First-principles data

* Al$_{2}$Tl$_{4}$Mg$_{2}$Ca [C2/m]: r²SCAN mean separation ⟨d⟩ between calcium and its 14 closest neighbors 3.409 Å, mean separation ⟨d⟩ between magnesium and its 14 closest neighbors 3.373 Å